Relaxed structures from a DFT study of these cases:
- cleavage on the (111) plane of GaP (F-43m)
- the (111) surface of GaP (F-43m)

They can include metastable forms, forms that only their symmetry keeps from distorting, and reference structures, such as a clean host or a free molecule. Many lattices were held, and may come from another functional. Learned potentials proposed many of the starting structures, and made any amorphous part.

A slab (6 Ga and 6 P atoms), relaxed in r2SCAN with the first 4 atoms held:
12
Lattice="3.8553 0 0 1.9277 3.3388 0 0 0 29" pbc="T T F"
P 0 0 12.546
Ga 1.928 1.113 13.333
P 1.928 1.113 15.694
Ga 3.855 2.226 16.48
P 1.928 1.113 6.279
Ga 3.855 2.226 6.97
P 3.855 2.226 9.396
Ga 0 0 10.155
P 3.855 2.226 18.867
Ga 0 0 19.628
P 0 0 22.037
Ga 1.928 1.113 22.72

A slab (6 Ga and 6 P atoms, net moment 1.4 μB), relaxed in r2SCAN with the first 4 atoms held:
12
Lattice="3.8553 0 0 1.9277 3.3388 0 0 0 29" pbc="T T F"
P 0 0 12.546
Ga 1.928 1.113 13.333
P 1.928 1.113 15.694
Ga 3.855 2.226 16.48
P 1.907 1.117 6.314
Ga 3.835 2.23 6.976
P 3.853 2.225 9.397
Ga 5.781 3.337 10.161
P 3.855 2.23 18.86
Ga 3.855 0.004 19.628
P 3.854 0.01 22.023
Ga 1.927 1.124 22.724

A slab (24 Ga and 24 P atoms, net moment 5.4 μB), relaxed in r2SCAN with the first 16 atoms held:
48
Lattice="7.7106 0 0 3.8553 6.6776 0 0 0 29" pbc="T T F"
P 0 0 12.546
P 3.855 0 12.546
P 1.928 3.339 12.546
P 5.783 3.339 12.546
Ga 1.928 1.113 13.333
Ga 5.783 1.113 13.333
Ga 3.855 4.452 13.333
Ga 7.711 4.452 13.333
P 1.928 1.113 15.694
P 5.783 1.113 15.694
P 3.855 4.452 15.694
P 7.711 4.452 15.694
Ga 3.855 2.226 16.48
Ga 7.711 2.226 16.48
Ga 5.783 5.565 16.48
Ga 9.638 5.565 16.48
P 1.928 1.113 6.314
P 5.783 1.113 6.314
P 3.855 4.452 6.314
P 7.711 4.452 6.314
Ga 3.855 2.226 6.975
Ga 7.711 2.226 6.975
Ga 5.783 5.565 6.975
Ga 9.638 5.565 6.975
P 3.855 2.226 9.397
P 7.711 2.226 9.397
P 5.783 5.565 9.397
P 9.638 5.565 9.397
Ga 0 0 10.161
Ga 3.855 0 10.161
Ga 1.928 3.339 10.161
Ga 5.783 3.339 10.161
P 3.855 2.226 18.86
P 7.711 2.226 18.86
P 5.783 5.565 18.86
P 9.638 5.565 18.86
Ga 0 0 19.629
Ga 3.855 0 19.629
Ga 1.928 3.339 19.629
Ga 5.783 3.339 19.629
P 0 0 22.024
P 3.855 0 22.024
P 1.928 3.339 22.024
P 5.783 3.339 22.024
Ga 1.928 1.113 22.726
Ga 5.783 1.113 22.726
Ga 3.855 4.452 22.726
Ga 7.711 4.452 22.726

A slab (12 Ga and 12 P atoms, net moment 2.7 μB), relaxed in r2SCAN with the first 8 atoms held:
24
Lattice="3.8553 0 0 0 6.6776 0 0 0 29" pbc="T T F"
P 0 0 12.546
P 1.928 3.339 12.546
Ga 1.928 1.113 13.333
Ga 0 4.452 13.333
P 1.928 1.113 15.694
P 0 4.452 15.694
Ga 0 2.226 16.48
Ga 1.928 5.565 16.48
P 1.928 1.109 6.31
P 0 4.448 6.31
Ga 0 2.221 6.97
Ga 1.928 5.56 6.97
P 0 2.225 9.394
P 1.928 5.564 9.394
Ga 1.928 3.337 10.157
Ga 0 6.676 10.157
P 0 2.228 18.86
P 1.928 5.566 18.86
Ga 0 0.001 19.627
Ga 1.928 3.34 19.627
P 0 0 22.021
P 1.928 3.339 22.021
Ga 1.928 1.112 22.718
Ga 0 4.451 22.718

A slab (12 Ga and 12 P atoms), relaxed in r2SCAN with the first 4 atoms held:
24
Lattice="3.8553 0 0 0 6.6776 0 0 0 32.2" pbc="T T F"
P 1.927 1.113 15.694
P 3.854 4.452 15.694
Ga 3.854 2.226 16.48
Ga 1.927 5.565 16.48
P 3.854 1.672 7.152
Ga 1.927 0.406 7.596
P 3.854 2.113 9.335
P 1.927 5.615 9.411
Ga 1.927 3.307 10.052
Ga 3.854 6.619 10.347
P 1.927 3.347 12.453
P 3.854 0.008 12.64
Ga 3.854 4.432 13.336
Ga 1.927 1.149 13.366
P 3.854 2.222 18.818
P 1.927 5.606 18.831
Ga 1.927 3.367 19.548
Ga 3.854 0.011 19.706
P 1.927 3.358 21.856
P 3.854 6.672 22.089
Ga 1.927 1.144 22.828
Ga 3.854 4.388 22.801
Ga 1.927 2.684 24.763
P 3.854 3.956 25.151

A slab (12 Ga and 12 P atoms), relaxed in r2SCAN with the first 8 atoms held:
24
Lattice="3.8553 0 0 0 6.6776 0 0 0 29" pbc="T T F"
P 3.854 0 12.546
P 1.926 3.339 12.546
Ga 1.926 1.113 13.333
Ga 3.854 4.452 13.333
P 1.926 1.113 15.694
P 3.854 4.452 15.694
Ga 3.854 2.226 16.48
Ga 1.926 5.565 16.48
P 1.926 6.413 5.617
Ga 3.854 0.796 6.358
P 3.854 3.08 7.22
Ga 1.926 4.615 7.168
P 3.854 2.325 9.347
P 1.926 5.508 9.358
Ga 3.854 6.641 10.13
Ga 1.926 3.372 10.269
P 3.854 2.26 18.741
P 1.926 5.563 18.913
Ga 1.926 3.274 19.644
Ga 3.854 0.091 19.656
Ga 1.926 2.279 21.93
P 3.854 0.798 21.976
Ga 3.854 5.299 22.899
P 1.926 4.143 23.464

A slab (24 Ga and 24 P atoms), relaxed in r2SCAN with the first 12 atoms held:
48
Lattice="7.7106 0 0 3.8553 6.6776 0 0 0 31.4" pbc="T T F"
P 0 0 14.907
P 3.856 0 14.907
P 1.928 3.339 14.907
P 5.783 3.339 14.907
Ga 1.928 1.113 15.694
Ga 5.783 1.113 15.694
Ga 3.856 4.452 15.694
Ga 7.711 4.452 15.694
P 1.928 1.113 18.054
P 5.783 1.113 18.054
P 3.856 4.452 18.054
P 7.711 4.452 18.054
Ga 9.639 3.344 7.484
P 5.783 1.113 8.421
P 1.928 1.241 8.647
P 3.749 4.393 8.648
P 7.817 4.393 8.648
Ga 5.783 5.571 9.084
Ga 3.99 2.151 9.491
Ga 7.576 2.151 9.491
Ga 9.639 5.721 9.496
P 5.783 5.571 11.596
P 3.861 2.228 11.824
P 7.706 2.228 11.824
P 9.639 5.573 11.826
Ga 5.783 3.37 12.54
Ga 3.876 6.67 12.541
Ga 7.69 6.67 12.541
Ga 9.639 3.341 12.551
Ga 3.853 2.227 18.833
Ga 7.714 2.227 18.833
Ga 5.783 5.565 18.834
Ga 9.639 5.561 18.858
P 3.849 2.22 21.195
P 7.718 2.22 21.195
P 5.783 5.572 21.196
P 9.639 5.564 21.216
Ga 5.783 3.337 21.945
Ga 0.01 0.004 22.032
Ga 3.846 0.004 22.032
Ga 1.928 3.326 22.03
P 0.204 0.115 24.43
P 3.652 0.115 24.43
P 1.928 3.101 24.428
P 5.783 3.336 24.354
Ga 5.783 0.946 24.514
Ga 3.713 4.531 24.514
Ga 7.853 4.531 24.514
